At the LDA level, the Mg_Si defect in SiN2 [Pa-3] (1 in 16) (remark: doubtful: it includes the strain energy of another functional's geometry) shows a substitutional energy of 4.98 eV. At the PBEsol level, the Zr_Ag defect in monoclinic disilver carbonate (1 in 12) (remark: doubtful: the cell isn't fully relaxed) shows a substitutional energy of -3.47 eV. At the PBEsol level, the Cr_V defect in a sheet of VPdTe4 (1 in 6) shows a substitutional energy of 0.58 eV. According to PET-OMat-S (machine-learned potential), the Ti_Si defect in linzhiite (iron disilicide) (1 in 16) has a substitutional energy of 0.16 eV. At the r²SCAN+rVV10 level, Mn substituting for Cr in Rb3CrO8 [I-42m] (1 in 4) (remark: doubtful: it includes the strain energy of another functional's geometry) shows a substitutional energy of 2.09 eV. According to PET-MAD-S 1.6 (machine-learned potential), Ga substituting for Zn in Ba4Mg3Zn [P4/mmm] (1 in 4) has a substitutional energy of -0.56 eV. At the mBEEF level, the Ge_As defect in Zr6FeAs2 [P31m] (1 in 6) (remark: doubtful: it includes the strain energy of another functional's geometry) shows a substitutional energy of 0.91 eV. According to HSE06, the Zn_Ga defect in Ni2AuGa [P4/mmm] (1 in 8) has a substitutional energy of 0.58 eV. At the r2SCAN level, I substituting for Se in Cu3AsSe4 [I-42m] (1 in 16) shows a substitutional energy of 0.34 eV. At the r²SCAN+SOC level, the Nb_Mo defect in Mo6GaSi [Pm-3] (1 in 24) shows a substitutional energy of -0.33 eV. At the r²SCAN+D3(BJ) level, Cd substituting for Bi (3-fold site) in laitakarite (Bi4Se3) [R-3m] (1 in 16) shows a substitutional energy of 1.04 eV. At the HSE06 level, In substituting for Sn in Ti4C2GeSn [P-6m2] (1 in 4) shows a substitutional energy of -0.08 eV. According to MACE-MPA-0+D3(BJ) (machine-learned potential), the P_Si defect (site 5 of 5) in Ti3Si5C8 [Cm] (1 in 10) has a substitutional energy of 0.04 eV. At the PET-OMat-S (machine-learned potential) level, the Si_As defect (9-fold site) in ScRh6As4 [P-6m2] (1 in 12) shows a substitutional energy of -1.27 eV. According to HSE06, the Co_As defect (6-fold site) in monoclinic arsenic(III) telluride (1 in 12) (remark: doubtful: it includes the strain energy of another functional's geometry) has a substitutional energy of -0.45 eV. According to PET-OMat-S (machine-learned potential), the Zn_Si defect (4-fold site) in Mo2CoNiSi2 [R3m] (1 in 8) has a substitutional energy of 0.46 eV.